First-principles data

Compound & System & Theory & Remark & s-channel spin population in the atom's projector augmented-wave sphere [electrons] \\
\hline
amorphous InGaZnO4 of low density (5.53 g/cm³) & H atom (neighbours Zn at 1.69 Å (which has 4 O), In at 2.43 Å (4 O); nearest O at 2.27 and 2.60 Å) with the most spin in its sphere at interstitial H (charge 0; as H on metal; nearest metals Zn at 1.7 Å, In at 2.4 Å, Zn at 2.7 Å, Zn at 3.0 Å and Zn at 3.8 Å) & r2SCAN & a learned potential made the glass; the structure isn't a minimum in HSE06; this form is never the stable one in HSE06 & 0.215 \\